HSE06@PBE gives a freestanding sheet of ZrHfSSe3 (Cm) (layer count 3) a VBM depth below vacuum of 6.13 eV.